HSEsol predicts that a CaCs2ClI3(0 1 0) slab in #71 (d_slab = 12.1 Å) has an electron affinity of 1.51 eV.
r2SCAN+D3(BJ) predicts that a ZnIr3(1 0 0) slab in #139 (d_slab = 5.7 Å) has a density of states within about 0.2 eV of the Fermi level of 1.003 states/eV per atom.
r²SCAN predicts that a neutral vacant iodine site in Au2Cs3I in #123 (supercell of 24 atoms) (remark: doubtful: the result may have an error that comes from the set-up or the analysis) has a mean outward shift of the defect site's first shell of neighbours of 0.040 Å.
HSE predicts that an In4Ag(1 0 0) slab in #87 (d_slab = 3.4 Å) (remark: doubtful) has a density of states within about 0.2 eV of the Fermi level of 0.593 states/eV per atom.
MS0 gives TiBaO3 in #20 (remark: doubtful: it includes the strain energy of another functional's geometry) a formation energy of -3.36 eV/atom. As measured, TiBaO3 (P4mm) has a formation enthalpy of -1659.8 kJ/mol, or -3.4405 eV/atom (298 K).
GGA-PBEsol predicts that BiAuSr in #216 has a formation energy of -0.71 eV/atom.
r²SCAN predicts that Ga8Ag3CuV2Zr2 in #42 has a net magnetic moment of 0.24 μB/atom.
r2SCAN+D3(BJ) predicts that a 2D form of AgSb2F12 in #2 (1L) has a density of states within about 0.2 eV of the Fermi level of 0.339 states/eV per atom.
r²SCAN predicts that an antimony substitutional on sulfur (site 2 of 2) in In3ScS6 in #146 (sublattice concentration 1/18) has a substitution energy of 2.87 eV.
optPBE-vdW gives a copper substitutional on silicon in Ba3SiO5 in #140 (sublattice concentration 1/4) a net spin moment of the cell of 2.999 μB and a largest spin moment on one atom of 0.942 μB.
GGA-PBEsol gives Tl2TeCl4Br2 in #87 a mean electron effective mass of 0.72 m_e.
MACE-MPA-0 (machine-learned potential) predicts that ordered In0.2Ga0.8P0.4Sb0.6 in #160 has a formation energy of -0.19 eV/atom.
DFT-LDA predicts that W3VSe8 in #25 has a density of states within about 0.4 eV of the Fermi level of 0.327 states/eV per atom.
optB88-vdW predicts that a Cu4NiPtCo2(11-20) slab in #156 (d_slab = 3.8 Å) (remark: doubtful: it includes the strain energy of another functional's geometry) has a surface energy of 2.29 J/m2.
HISS gives ordered In0.2Ga0.2Al0.6N in #8 a calculated widest gap near the Fermi level of 3.953 eV and a calculated gap between filled and empty levels of 3.953 eV.
GGA-PBEsol gives a manganese substitutional on iron in FeZr5Sb3 in #193 (sublattice concentration 1/4) a substitution energy of 0.48 eV.
MS1 predicts that ordered Sr2PtCd3Al2.5Ga1.5 in #42 (remark: doubtful: it includes the strain energy of another functional's geometry) has a formation energy of -0.41 eV/atom.
HISS+SOC gives a neutral vacant selenium site (site 1 of 2) in ordered W0.25Mo0.75Se0.5Te1.5 in #8 (supercell of 24 atoms) a calculated gap between filled and empty levels of 0.107 eV.
GGA-PBEsol predicts that InPd4Sb3 in Imm2 has an elastic Debye temperature of 225.0 K.
HSE12s gives a 2D form of ordered Hf0.5Ti0.5SSe an ionization energy of 6.16 eV.
HSE gives a copper substitutional on manganese in MnHf2B2 in #127 (sublattice concentration 1/6) a substitution energy of -0.84 eV.
M11-L predicts that a palladium substitutional on iridium in IrCuLaGe2 in #119 (sublattice concentration 1/5) has a density of states within about 0.4 eV of the Fermi level of 0.618 states/eV per atom.
r²SCAN gives a neutral vacant gallium site (3-fold site) in Al4Ga2N3P3 in #156 (48-atom supercell, referenced to the pure elements) (remark: doubtful) a formation energy of 4.48 eV.
GGA-PBEsol gives the (100) surface of Sc3InN4 in I4/mmm (4.5 Å film) a surface energy of 1.14 J/m2.
HSE predicts that a neutral gallium-on-platinum antisite defect in GaPtMg2O6 in #146 (40-atom supercell, referenced to the pure elements) (remark: doubtful: it includes the strain energy of another functional's geometry) has a formation energy of -1.47 eV.
PET-OMat-S (machine-learned potential) gives a neutral Sc vacancy (site 4 of 4) in Sc5In3N8 in Fmm2 (32-atom cell, from the pure elements) a formation energy of 8.59 eV.
HSE predicts that a Cu2Ti(10-10) slab in #191 (d_slab = 7.3 Å) has a work function of 4.77 eV.
GGA-PBEsol predicts that a Zn3Au3Ca(0001) slab in #176 (d_slab = 10.5 Å) has a calculated band gap of 0.00 eV.
r²SCAN predicts that ordered Hf0.25Zr0.75 in #25 has a density of states within about 0.4 eV of the Fermi level of 0.970 states/eV per atom.
r2SCAN+SOC predicts that a neutral barium self-interstitial in NbBaAs in #129 (supercell of 48 atoms) has a density of states within about 0.4 eV of the Fermi level of 0.469 states/eV per atom.
PET-MAD-S 1.6 (machine-learned potential) predicts that LiAgRb2Te2 in #115 has a volume of 32.5 Å³/atom.
DFT-LDA gives a Mg3SSe2(1 0 0) slab in #71 (d_slab = 9.5 Å) an electron affinity of 4.21 eV.